## LaRu3Si2 [P6/mmm]
DFT-r2SCAN results
formation energy per atom: -0.69 eV/atom

## Lu2Co [I4/mcm], (100) surface
DFT-r2SCAN results
WF: 2.96 eV

## BaOs2P2 (001) [I4/mmm], same facet, different termination
DFT-r2SCAN results
surface formation energy: 1.02 J/m2

## CsLiO [P4/nmm]
HSE06+D3 results
computed Eg^dir: 4.15 eV
volumetric mass density: 5.26 g/cm^3
energy above the lowest-energy combination of other phases: 24 meV per atom

## pabstite (BaSnSi3O9)
DFT-r2SCAN results
ion-clamped dielectric constant (r²SCAN): 2.75

## BaYGa4 (10-13) [P6/mmm]
DFT-PBE results
surface formation energy: 0.76 J/m2

## Eu2OF2 [P-3m1]
DFT-r2SCAN results
volumetric mass density: 7.35 g/cm^3
energy above the lowest-energy combination of other phases: 79 meV per atom
atomisation energy per atom: 5.38 eV/atom

## Gd5P7 [C2/m]
DFT-r2SCAN results
volume per atom: 22.2 A^3/atom